Calculations on ZnAlON in No. 26 with DFT (r2SCAN) yield a modulus of elasticity in shear of 79 GPa and an elastic modulus (E) of 206 GPa.

Calculations on Pb2TeSe in No. 166 with r²SCAN+rVV10 yield a modulus of elasticity in shear of 28.6 GPa and an elastic modulus (E) of 72 GPa.